First-principles data

Na5CoO2Se (P4/mmm) was studied in r2SCAN meta-GGA, where its net magnetic moment equals 0.0 μB per atom. Within r2SCAN meta-GGA, Sc2MnCuGa4 (Amm2) is found to have a net magnetic moment of 0.0 μB per atom. Within r2SCAN+U, CaMn2(P2O7)2 (P1) is found to have a net magnetic moment of 0.0 μB per atom. Within r2SCAN+rVV10, C6H4Cl2MnN2 (P21/c) is found to have a net magnetic moment of 0.0 μB per atom.